Computed values

PET-OMAD-S (machine-learned potential) run on PbZnSTe in R3m (remark: without LO-TO splitting) finished: ω_max(Γ) = 187 cm⁻¹
r²SCAN run on SiWO5 in I4mm finished: calculated band gap Eg = 2.01 eV
MS2 run on GaTe in R3m (remark: doubtful: the gap is so narrow that the bands may be inverted) finished: me* = 0.23 m0
GGA-PBE run on AlGaNAs in Pmm2 finished: maximum first-shell As–neighbour separation r_max = 2.410 Å